Calculated properties

Cd1 Se3 Zn2 [Cmc21]
functional: r2SCAN+rVV10
D_calc: 5.48 g/cm^3
formation energy with respect to competing phases: 5 meV atom⁻¹
cohesion energy: 2.92 eV/atom

S5 Sn4 [P213]
functional: r2SCAN+rVV10
D_calc: 4.32 g/cm^3
formation energy with respect to competing phases: 104 meV atom⁻¹
cohesion energy: 3.67 eV/atom

Bi1 Ga1 Sn2 [I-42d]
functional: Boltzmann transport at a constant relaxation time (r2SCAN's bands fitted to HSE06's, with spin-orbit coupling)
Seebeck coefficient α (no doping, 300 K): -27 μV K⁻¹
n-type conductivity mass at 300 K and a doping level of 10²⁰ cm⁻³: 0.13 m_0
Seebeck coefficient at 300 K and an electron concentration of 10²⁰ cm⁻³ in the constant relaxation time approximation: -27 μV K⁻¹
inertial (conductivity) effective mass at 300 K with 10²⁰ holes/cm³: 0.27 m_0
CRTA Seebeck coefficient α at a p-type carrier density of 10²⁰ cm⁻³ and 300 K: -22 μV K⁻¹
Fermi surface complexity factor at 300 K for an electron concentration of 10²⁰ cm⁻³: 7.5

dialuminum trisulfide [Pnma]
functional: DFT (r2SCAN)
shear modulus: 27 GPa
Young's modulus (Y): 68 GPa

Ac1 O4 Pa1(1 1 1) surface [I41/amd]
functional: DFT (r2SCAN)
surface energy per unit area: 0.80 J m-2

O9 Ta2 V4 [P-3c1], temperature: 300
functional: hybrid DFT (HSE06)
remark: without scattering by spins
lattice thermal conductivity along the most conductive direction at 300 K from the Boltzmann transport equation with HSE06: 12.07 W/m-K
isotropic average of κ_l at 300 K in the absence of isotopic disorder (HSE06 Boltzmann transport calculation): 11.43 W/m-K
a-axis lattice thermal conductivity at 300 K (BTE, HSE06): 12.07 W/m-K
b-axis lattice thermal conductivity at 300 K (HSE06, phonon BTE): 12.07 W/m-K
lattice part of the thermal conductivity parallel to c at 300 K (Boltzmann transport theory, HSE06 hybrid DFT): 10.00 W/m-K

Ag1 Mg4 O12 V3 [I-42d], temperature: 300
functional: Boltzmann equation in PET-MAD, on a structure that the potential relaxed and DFT didn't
coherence fraction κ_C/κ_L at 300 K (MLIP, BTE): 25.90 %
τ_4ph⁻¹/τ_tot⁻¹ for heat-carrying phonons at T = 300 K (machine-learned potential, Boltzmann equation): 3.9 %
thermal-conductivity-weighted median phonon mean free path at 300 K from the BTE with a machine-learning interatomic potential: 32.4 nm
lattice thermal conductivity along the a axis at 300 K from the Boltzmann transport equation with a machine learning interatomic potential: 3.35 W/m-K
bb component of the lattice thermal conductivity tensor at 300 K (BTE with MLIP force constants): 3.35 W/m-K
c-axis lattice thermal conductivity at 300 K from the Boltzmann transport equation with a machine-learned potential: 2.35 W/m-K

Fe4 Ni3 [P-1]
functional: DFT (r2SCAN)
magnetization M: 1.91 μ_B/atom

Ir2Si [Fm-3m], (111) surface
functional: DFT (r2SCAN)
surface energy per unit area: 2.29 J m-2

N1 O3 Ti4 [Pm-3m]
functional: DFT (r2SCAN)
minimum plasma frequency over polarization directions: 6.51 eV
middle principal plasma frequency normalised by the highest: 1
solar-weighted absorptance of a planar surface: 17 %
visible light transmittance of a film 10 nm thick: 40 %
plasmonic figure of merit −ε′/ε″ at 633 nm: 1.93
633 nm reflectivity: 82 %

Cd2 Hg1 Mg3 Sb12(4 0 -1) surface [C2]
functional: r2SCAN+rVV10
remark: may be polar
surface energy per unit area: 0.61 J m-2

As1 Ga1 Ge2 [R3m]
functional: r2SCAN+rVV10
average volume per atom: 22.6 Å³/atom

Be4 Hg3 Te7 [C2]
functional: DFT (r2SCAN)
theoretical E_g: 1.55 eV

Br1 I1 Na4 Sb2 Sn2 [R3m], temperature: 600, bands: hse06, carriers: electrons, doping: 19
functional: strained cells' levels (r2SCAN, without spin-orbit coupling)
conduction-band deformation potential: 1.8 eV

Al9 Ga1 Ni6 Tb2 [P6/mmm]
functional: DFT (PBEsol)
shear modulus: 81 GPa
Young's modulus (Y): 200 GPa

CaYIr4 [F-43m], spin-orbit: if heavy
functional: Eliashberg theory (on r2SCAN's linear response, with PBEsol's spin-orbit correction)
r2SCAN superconducting coherence length in the clean limit, including any spin-orbit correction: 13 nm
relative spread of the superconducting gap over the Fermi surface (r2SCAN, with any SOC correction): 32 %
λ × mean-squared phonon energy from r2SCAN (SOC correction included, if any): 166 meV²

kesterite Ag2ZnSnTe4, temperature: 600, bands: hse06, carriers: holes, doping: 19
functional: strained cells' stresses (r2SCAN)
P-wave modulus M as provided to AMSET: 64 GPa

vanadium difluoride [Pnma], temperature: 300
functional: Boltzmann equation in r2SCAN+U
remark: without scattering by spins
orientation-averaged phonon thermal conductivity at T = 300 K from r²SCAN+U Boltzmann transport calculations: 13.50 W/m-K
r2SCAN+U phonon thermal conductivity at 300 K in the direction of poorest heat conduction: 6.97 W/m-K
ratio of the largest to the smallest principal lattice thermal conductivity at 300 K in r2SCAN with a Hubbard U correction: 3.7

Ag1 Cu1 Si1 Te3 [Cc], temperature: 300
functional: DFT (r2SCAN)
κ_L along c at 300 K (r2SCAN-BTE): 1.63 W/m-K

Mg1 Ru2 V1 [Fm-3m]
functional: DFT (r2SCAN)
magnetization M: 0.00 μ_B/atom

Fe4 Mn3 Si3 V2 [Imm2]
functional: DFT (r2SCAN)
B_0: 252 GPa

Cs2 Pd1 Se16 [P-4b2], temperature: 300
functional: r2SCAN+rVV10
largest eigenvalue of κ_lat (r2SCAN, phonon BTE, T = 300 K): 0.33 W/m-K
isotopically pure average lattice thermal conductivity at 300 K (r2SCAN, BTE): 0.30 W/m-K
four-phonon (4ph) share of scattering among the phonons responsible for heat transport at 300 K from the Peierls–Boltzmann equation in r2SCAN: 14.0 %
cutoff MFP giving half of the total lattice thermal conductivity at 300 K by the BTE with the r2SCAN meta-GGA: 10.5 nm
lattice thermal conductivity along the a axis at 300 K from the Boltzmann transport equation with r2SCAN: 0.33 W/m-K
lattice thermal cond. κ_latt ∥ b (T = 300 K, r2SCAN, Boltzmann eq.): 0.33 W/m-K

In1 N4 P2 [P-62m], temperature: 300, mass of: In, mass: 24.3
functional: Boltzmann equation in r2SCAN, with In's mass set to 24.3
r2SCAN Boltzmann-transport lattice thermal conductivity κ_lat at 300 K, averaged over x, y and z, with the mass of one element artificially changed: 45.45 W/m-K
phonon thermal conductivity κ_ph in the highest-κ direction at 300 K, from the Boltzmann equation with r2SCAN and a modified mass for one element: 58.71 W/m-K
lattice thermal conductivity along the least conductive direction at 300 K (BTE, r2SCAN, one element's atomic mass modified): 18.92 W/m-K
ratio of κ_ph along the most conductive direction to that along the least conductive at 300 K with one element assigned a different mass (Boltzmann transport, r²SCAN meta-GGA): 3.10
orientationally averaged lattice thermal conductivity κ_l at 300 K with monoisotopic elements and mass substitution on one species (Peierls–Boltzmann equation, r2SCAN): 45.56 W/m-K
mean relative phonon linewidth at 300 K (BTE, r2SCAN, one element's mass changed): 0.59 %

CdZn2As2 [I41/acd], (112) surface
functional: DFT (r2SCAN)
surface energy per unit area: 0.37 J m-2

Cr1 F6 Rh1 [P312], temperature: 300
functional: Boltzmann equation in the hybrid HSE06
avg. phonon linewidth/frequency (300 K, BTE, HSE06): 1.07 %
wave-like tunneling fraction of κ_L at 300 K from the Boltzmann transport equation with HSE06: 1.01 %

La1 Pb2 S1 Se4 Sn1 Tl1(10-17) surface [R3m]
functional: DFT (r2SCAN)
surface energy per unit area: 0.33 J m-2

As1 S1 Si1 [P-1]
functional: HSE06+D3
ω_max(Γ) in HSE06 without LO-TO splitting: 563 1/cm
HSE06 differential Raman cross section per unit volume of the most intense peak between 150 and 450 cm⁻¹: 1790.3 10⁻⁹ per cm and steradian
HSE06 peak area of the strongest Raman mode in the 150–450 cm⁻¹ region, normalized to the area of the entire spectrum: 22 %
HSE06 Raman efficiency summed over all non-longitudinal modes between 150 and 450 cm⁻¹: 6779.1 10⁻⁹ per cm and steradian

Al2 Mn1 Ni1 [P4/mmm]
functional: DFT (r2SCAN)
absolute ratio of negative- to positive-Grüneisen mode contributions to thermal expansion at 300 K, calculated with r²SCAN: 0.00 %
direction-averaged CLTE at 300 K (full QHA with r2SCAN): 15.1 ppm/K

chromium(III) vanadate [Pmn21]
functional: r2SCAN+U, with HSE06's ε∞
highest zone-centre vibrational frequency including the LO shift: 853 1/cm
largest principal refractive index: 2.81

Pb7Sb2F20 [C2/m]
functional: r2SCAN+rVV10
static ε_r: 30.0

Co1 Ni2 Si6(1 0 0) surface [C2/c], spin-restricted
functional: DFT (PBEsol)
vacuum work function: 4.88 eV

Ga2 Ni1 [Fm-3m], spin-orbit: if heavy
functional: linear response in r2SCAN
r2SCAN electron-phonon coupling constant λ including any spin-orbit correction: 0.42